Simulation summary

Within DFT (r2SCAN), a Zn atom (neighbours O at 1.93, 1.97 and 2.00 Å; H at 1.67 Å; nearest metal Zn at 2.80 Å; 1.67 Å from the defect) at interstitial H (charge -1; as H on metal; nearest metals Zn at 1.7 Å, In at 1.9 Å, Zn at 2.8 Å, Zn at 2.9 Å and Zn at 3.2 Å) in non-crystalline In–Ga–Zn oxide with [In]:[Ga]:[Zn] = 1:3:6 (remark: not checked against measurements; a learned potential made the glass; usually not the lowest form at this charge; without the cell's charged background, about 0.2 eV higher per unit of positive charge; with the core hole its sign may differ) is found to have a ΔE$_B$(Zn 1s, initial state) with respect to the pristine-film Zn average of 0.44 eV and an initial-state ΔBE(Zn 1s) vs. the same atom without the defect of -0.61 eV.
A Zn atom (bonded to 4 O; 3.72 Å from the defect) at interstitial H (charge -1; as H on metal; nearest metals In at 1.9 Å, In at 1.9 Å, Ga at 3.2 Å, Ga at 3.2 Å and Zn at 3.3 Å) in amorphous InGaZnO4 of low density (4.75 g/cm³) was studied in DFT (r2SCAN) (remark: not checked against measurements; a learned potential made the glass; usually not the lowest form at this charge; includes a lasting rearrangement of the glass; without the cell's charged background, about 0.2 eV higher per unit of positive charge; with the core hole its sign may differ), where its ΔE$_B$(Zn 1s, initial state) with respect to the pristine-film Zn average equals -0.09 eV and its initial-state ΔBE(Zn 1s) vs. the same atom without the defect equals -0.53 eV.
Within DFT (r2SCAN), a Zn atom (bonded to 4 O; 3.77 Å from the defect) at interstitial H (charge -1; as a hydroxyl; nearest metals Ga at 2.4 Å, Zn at 2.5 Å, Zn at 2.5 Å, Zn at 2.6 Å and Zn at 3.0 Å) in non-crystalline Ga-Zn oxide of metal composition Ga:Zn = 1:5 (remark: not checked against measurements; a learned potential made the glass; it may ionize in a larger cell; metals trap two of the electrons, and in HSE06 such forms are almost never as stable as charge +1; includes a lasting rearrangement of the glass; without the cell's charged background, about 0.2 eV higher per unit of positive charge; with the core hole its sign may differ) is found to have a ΔE$_B$(Zn 1s, initial state) with respect to the pristine-film Zn average of -0.44 eV and an initial-state ΔBE(Zn 1s) vs. the same atom without the defect of -0.01 eV.
A Zn atom (neighbours O at 1.93, 1.95 and 1.98 Å; H at 1.64 Å; nearest metal In at 2.82 Å; 1.64 Å from the defect) at interstitial H (charge -1; as H on metal; nearest metals Zn at 1.6 Å, In at 2.0 Å, Zn at 2.8 Å, Zn at 3.5 Å and Zn at 3.6 Å) in non-crystalline In–Ga–Zn oxide with [In]:[Ga]:[Zn] = 2:1:2 was studied in DFT (r2SCAN) (remark: not checked against measurements; a learned potential made the glass; usually not the lowest form at this charge; without the cell's charged background, about 0.2 eV higher per unit of positive charge; with the core hole its sign may differ), where its ΔE$_B$(Zn 1s, initial state) with respect to the pristine-film Zn average equals 0.05 eV and its initial-state ΔBE(Zn 1s) vs. the same atom without the defect equals 0.04 eV.